First-principles data

According to PBEsol, tetragonal LiCu₃Be₂ (P4/mmm) has a logarithmic average phonon frequency ω_log of 23.9 meV and a λ⟨ω²⟩ of 340 meV².
At the PBEsol level, cubic KBaHg₂ (Fm-3m) shows a logarithmic average phonon frequency ω_log of 4.3 meV, a λ_L (clean limit) of 60 nm, a coherence length ξ of the defect-free superconductor of 176 nm, a spread of SC gap Δ(k) over the FS of 28 % and a λ⟨ω²⟩ of 29 meV².
According to PBEsol, rhombohedral Th₂SnPo (R-3m) has a logarithmic average phonon frequency ω_log of 7.1 meV and a λ⟨ω²⟩ of 30 meV².
At the PBEsol level, AuGa2 (Fm-3m) shows a logarithmic average phonon frequency ω_log of 8.9 meV, a λ_L (clean limit) of 32 nm, a coherence length ξ of the defect-free superconductor of 1407 nm and a λ⟨ω²⟩ of 89 meV².